Calculated properties

* orthorhombic CaGeTe2 (Imma): HSE06 formation energy from the elements -0.9 eV atom⁻¹
* hexagonal InWTiC (P63mc): LDA formation energy from the elements -0.4 eV atom⁻¹
* MgCdPb2O4 (Pmm2): LDA (remark: doubtful: it includes the strain energy of another functional's geometry) formation energy from the elements -1.5 eV atom⁻¹
* Ag2Bi2ZrO4Se2 (I4/mmm): r2SCAN+D3(BJ) formation energy from the elements -1.5 eV atom⁻¹
* BaLi2GeSSe3 (P1): BEEF-vdW (remark: doubtful: it includes the strain energy of another functional's geometry) formation energy from the elements -1.2 eV atom⁻¹
* orthorhombic MgCaSrPAs (Cmc21): r2SCAN formation energy from the elements -1.3 eV atom⁻¹
* monoclinic Co6Pd (C2/m): r2SCAN-L (remark: doubtful: it includes the strain energy of another functional's geometry) formation energy from the elements 0.1 eV atom⁻¹
* trigonal Pt3ZrSe6Te2 (P3m1): PET-OMat-S (machine-learned potential) (remark: doubtful: it includes the strain energy of another functional's geometry) formation energy from the elements -0.6 eV atom⁻¹
* orthorhombic Sn8AgNi (C222): r2SCAN+rVV10 (remark: doubtful: it includes the strain energy of another functional's geometry) formation energy from the elements 0.0 eV atom⁻¹
* monoclinic NiCo5Ge4 (Pm): PBEsol formation energy from the elements -0.2 eV atom⁻¹
* NiAg2CuAl4 (P3m1): r2SCAN formation energy from the elements -0.2 eV atom⁻¹
* cubic Rh3Ru5 (Im-3m): r2SCAN formation energy from the elements 0.5 eV atom⁻¹
* monoclinic C6H22N2O6P2 (P21/c): HSE06+D3(BJ) (remark: doubtful: it includes the strain energy of another functional's geometry) formation energy from the elements -0.7 eV atom⁻¹
* monoclinic SbTeSe4 (C2/c): rev-vdW-DF2 formation energy from the elements -0.1 eV atom⁻¹
* Ba3ScSn2O9 (P-3m1): r2SCAN formation energy from the elements -2.7 eV atom⁻¹
* orthorhombic Cu6TiZr2Hf3 (Cmm2): HSE06 formation energy from the elements -0.1 eV atom⁻¹
* tetragonal Au7Ru (I4/mmm): PBEsol formation energy from the elements 0.2 eV atom⁻¹
* ZnNi5 (Cmmm): r2SCAN (remark: doubtful) formation energy from the elements -0.1 eV atom⁻¹
* trigonal In3CuAg8 (P3m1): HSE06 formation energy from the elements 0.1 eV atom⁻¹
* monoclinic Cu4TlRbCl4I2 (Pm): r2SCAN formation energy from the elements -0.9 eV atom⁻¹
* rhombohedral TiSiC2 (R3m): r2SCAN-L formation energy from the elements -0.2 eV atom⁻¹
* Sc2GeTe4 (Fd-3m): r2SCAN formation energy from the elements -1.0 eV atom⁻¹
* Ta3V2CN4 (P3m1): HSE06 formation energy from the elements -1.0 eV atom⁻¹
* VInF3 (Pm-3m): r2SCAN formation energy from the elements -2.5 eV atom⁻¹
* orthorhombic CoLi3C4 (Immm): r2SCAN+rVV10 formation energy from the elements 0.1 eV atom⁻¹
* monoclinic InScY2Na4Se8 (C2/m): HSE06 (remark: doubtful: it includes the strain energy of another functional's geometry) formation energy from the elements -1.6 eV atom⁻¹
* rhombohedral TiScY2O6 (R-3): LDA (remark: doubtful: it includes the strain energy of another functional's geometry) formation energy from the elements -3.7 eV atom⁻¹
* monoclinic AsSF (P21): r2SCAN+D3(BJ) formation energy from the elements -1.1 eV atom⁻¹
* Cr2W5 (C2/m): r2SCAN formation energy from the elements 0.1 eV atom⁻¹
* trigonal Ni7RuGe4 (P-3m1): optB88-vdW (remark: doubtful: it includes the strain energy of another functional's geometry) formation energy from the elements -0.2 eV atom⁻¹
* monoclinic Ga3Ru2Mg2 (C2/m): PET-OMat-S (machine-learned potential) formation energy from the elements -0.2 eV atom⁻¹
* Mg4LaGe3 (P4/mmm): r2SCAN formation energy from the elements -0.5 eV atom⁻¹